Computed values

Q: What does optB88-vdW//rev-vdW-DF2 give for the decomposition of surface-bound Mo(CH3C(O)CHC(CH2)O)(acac) to adsorbed molybdenum mono(acetylacetonate) and adsorbed CH3C(O)CHC(CH2)O on the molybdenum (321) surface (acac: acetylacetonate) (remark: the same calculation in rev-vdW-DF2 missed its lab check; the barrier may be too low, as DFT didn't follow the whole path)?
A: The activation barrier from the adsorbed reactant is 1.74 eV.